Calculated properties

DD-PBE0 on HSE06 geometries predicts that Mg on In's site next to a vacancy of In in bixbyite In2O3 (space group Ia-3) (charge -1, spin 1/2, on the In site with 6 O at a mean 2.18 Å and the In site with 6 O at a mean 2.19 Å, about C1 symmetry, nucleus: O with 1 O at 1.31 Å and 1 In at 2.47 Å, with the most spin) (remark: the sign means little, as η is near 1) has a C$_Q$(¹⁷O) of 14.8 MHz.
r²SCAN predicts that diffusion of the Ni self-interstitial in bulk NiAl (remark: this method missed its lab check) has a migration energy (E$_m$) of 0.22 eV.
PBEsol predicts that β-AgLi (space group #221) (remark: not checked against measurements) has a G/A (ballistic) across (001) of 0.798 ×10¹⁵ S/m², a G/A (ballistic) across (110) of 0.775 ×10¹⁵ S/m², a G/A (ballistic) across (111) of 0.842 ×10¹⁵ S/m² and a direction-averaged specific Sharvin conductance of 0.804 ×10¹⁵ S/m².
PBEsol gives Ru-site P at the commensurate RuAl(110)/3C-SiC(111) heterointerface, Si-terminated on the SiC side (1.64 nm² of interface per solute atom, surface cell ratio 13:20, relative rotation 16.1°, residual SiC strain 0.8% / -1.3%) (remark: not checked against measurements; an idealized interface, with no sites tried inside the SiC) a min E$_{seg}$ vs. substitutional solute in bulk RuAl (E$_{seg}$ < 0: segregation favored) of -1.00 eV.
r2SCAN+rVV10 predicts that the reaction Si-O + H2O → Si-OH + H-O of one molecule with one Si-O bond in amorphous SiO2 (at one 1.63 Å bond picked as typical, with the attacked Si bonded to 4 O, and the leaving O to 2 Si at an angle of 142° to the bond) (remark: this method missed its lab check on reaction energies; a learned potential made the glass) has an energy change on reaction, starting from the free gas and the gas-free glass (negative when favoured) of 0.29 eV.
BEEF-vdW on rescaled rev-vdW-DF2 geometries predicts that substitutional Cu at the Si site 1.9 Å below the Co/Si-terminated CoSi$_2$(110) surface (remark: the same calculation in rev-vdW-DF2 missed its lab check on pure metals) has an energy to replace one silicon atom with copper using the elemental solids as reservoirs of 1.52 eV and an energy change on moving the impurity to this site from an equivalent site 3.8 Å below the surface of 0.14 eV.
HISS + one-dimensional multiphonon theory with HSE06 coupling gives W on Ga's site in β-Ga2O3 (space group C2/m) (on the Ga site with 6 O neighbours at a mean 2.00 Å, net spin 1 μB at charge +2 and 2 μB at charge +1) (remark: the carrier changes its orbital on the way; from an extrapolated curve; other routes probably dominate; such values missed their lab check badly, and real capture can be far faster) a direct NMP electron capture cross section, 300 K, charge state +2 of 7.5e-17 cm².
optB88-vdW//rev-vdW-DF2 predicts that F-covered Co(0001) surface (atomic F adlayer) (slab cell with a surface area of 0.85 nm²) (remark: not checked against measurements; at best metastable in rev-vdW-DF2; may be far too high, as forms that rebuild the surface were set aside) has an E$_{form}$ per adsorbate (mean, 21.2 nm⁻², F$_2$(g) reference) of -1.69 eV.
r2SCAN+rVV10 predicts that one Ga atom on free-standing monolayer h-BN with a single B vacancy (where it lands) (remark: this method missed its lab check) has a magnitude of z relative to the sheet midplane of 0.68 angstrom.
a collision-limit estimate on CCSD(T)//PBE0-D3(BJ) with Lindemann falloff gives the gas-phase reaction NH3 → NH2 + H (remark: not checked against measurements) a log k upper limit (base 10, k in s⁻¹) at 300 °C and 100 Pa N$_2$ of -29.4.
r2SCAN+rVV10 gives the reaction MoO2Cl2 → MoO2Cl* + Cl* at a full inhibitor layer of (dimethylamino)trimethylsilane (bound by SiMe3(NMe2) → SiC5H14N* + ½ H2; 2.0 per nm²) on bare W(110) slab (in-plane cell area 1.48 nm²) a Mo–Cl distance between the reacting atoms in the transition state of 3.19 angstrom, a Mo–W distance between the reacting atoms in the transition state of 2.99 angstrom and a Cl–W distance between the reacting atoms in the transition state of 2.45 angstrom.
r2SCAN + T-matrix and Boltzmann transport predicts that the In$_{B}$ defect in cubic boron nitride (BN) (space group #216) (neutral point defects, number density 1·10²⁰ cm⁻³) (remark: this method missed its lab check) has a mean phonon-defect scattering rate τ⁻¹ at 3 THz from the mass perturbation V$_M$ alone of 2.4 ns⁻¹, a mean phonon-defect scattering rate τ⁻¹ at 4 THz from the mass perturbation V$_M$ alone of 12 ns⁻¹, a mean phonon-defect scattering rate τ⁻¹ at 6 THz from the mass perturbation V$_M$ alone of 480 ns⁻¹, a mean phonon-defect scattering rate τ⁻¹ at 8 THz from the mass perturbation V$_M$ alone of 300 ns⁻¹, a mean phonon-defect scattering rate τ⁻¹ at 12 THz from the mass perturbation V$_M$ alone of 68 ns⁻¹ and a mean phonon-defect scattering rate τ⁻¹ at 16 THz from the mass perturbation V$_M$ alone of 58 ns⁻¹.
r2SCAN ΔSCF on r2SCAN+rVV10 geometries gives a surface Mo atom (bonded to O and 10 Mo, and to N of the adsorbate; 1.1 Å below the adsorbate-free surface's top heavy atom) beside reacted SiH3(NMe2) (split into C2H8NSi (on Mo and O) and H (on Mo)) on 0.5 ML O(3-fold hollow)/Mo(110)-(2×1) (adsorbed at an areal density of 0.89/nm²) (remark: its lab check passed, but had no case like this; other products may be lower) a Mo 3d5/2 binding energy (referenced to the Fermi level, calibrated to one measured line) of 227.89 eV, a Mo 3d5/2 CLS relative to the substrate component of 0.00 eV, an initial-state contribution to the Mo 3d5/2 core-level shift relative to the substrate peak of 0.19 eV and a final-state component of the Mo 3d5/2 CLS (referenced to the substrate line) of -0.19 eV.
r²SCAN gives the V$_{O}$–F$_{O}$ pair in baddeleyite-type hafnium oxide (at O sites with 4 Hf neighbors (average 2.20 Å) and 3 Hf neighbors (average 2.08 Å), spin moment 1 μB in the +2 charge state and 0 μB in the +1 charge state, with the +2 charge state in a metastable structure) (remark: the pair isn't bound at some charges; the host also self-traps holes; such values missed their lab check) a PL band width W(0 K) for hole capture by the +1 state of 0.47 eV.
LDA predicts that polar orthorhombic Hf$_{0.5}$Zr$_{0.5}$O$_2$ (space group 29) with cation-site Y at 6.25% and compensating O vacancies on 1.56% of the O sublattice ((111) thin film, in-plane biaxial strain 0%, one Hf$_{15}$Zr$_{15}$Y$_2$O$_{63}$ quasirandom supercell, homogeneous ferroelectric switching along the polar/spacer layer-exchange path) (remark: the same calculation in r2SCAN+rVV10 missed its lab check; real films switch at far lower fields) has an ideal coercive field from the steepest point of the switching energy profile, forward of 9.6 MV/cm and a backward-switching intrinsic E$_c$, from the steepest gradient of the energy–polarization path of 7.7 MV/cm.
LDA predicts that rock salt GaN with Mg on 4.17% of the cation sites and Hf on 4.17% of the cation sites (stress-free, one quasi-random Ga44Mg2Hf2N48 cell) (remark: the same calculation in HSE06 missed its lab check) has a calculated band gap (counting any defect levels) of 0.69 eV.